First-principles data

At the ωB97X-D3(BJ) level, gaseous Ga(C5Me5) (name: (pentamethylcyclopentadienyl)gallium) shows a ZPE of 6.066 eV.
According to ωB97X-D3(BJ), gaseous GeF3(NH2) (name: aminotrifluorogermane) has a ZPE of 0.903 eV, a smallest harmonic wavenumber of 80 cm^-1 and a largest harmonic wavenumber of 3690 cm^-1.
According to ωB97X-D3(BJ), gaseous Pd(CO)2⁻ (doublet, anion of: dicarbonylpalladium) has a ZPE of 0.379 eV, a smallest harmonic wavenumber of 49 cm^-1 and a largest harmonic wavenumber of 1976 cm^-1.
At the ωB97X-D3(BJ) level, gaseous Fe(CO)3(NCMe)⁻ (doublet, anion of: (acetonitrile)tricarbonyliron) shows a ZPE of 1.924 eV.
According to ωB97X-D3(BJ), gaseous Te(iPr)F⁻ (doublet, anion of: fluoro(isopropyl)tellurium) has a ZPE of 2.574 eV.
At the ωB97X-D3(BJ) level, gaseous Mo(PF3) (name: (trifluorophosphine)molybdenum) (remark: a ground state's spin is unsure) shows a ZPE of 0.263 eV, a smallest harmonic wavenumber of 60 cm^-1 and a largest harmonic wavenumber of 877 cm^-1.
According to ωB97X-D3(BJ), gaseous MoCl4(PMe3)2⁻ (quartet, anion of: tetrachlorobis(trimethylphosphine)molybdenum) has a ZPE of 6.416 eV.
According to ωB97X-D3(BJ), gaseous InCl2(OMe)⁺ (doublet, cation of: dichloro(methoxo)indium) has a ZPE of 1.110 eV, a smallest harmonic wavenumber of 29 cm^-1 and a largest harmonic wavenumber of 3164 cm^-1.